First-principles data

rev-vdW-DF2 run on Zr4S2Se5Te in P3m1, no. 156, biaxially strained by -0.75% in the (0001) plane finished: atomic volume = 24.7 Å^3/atom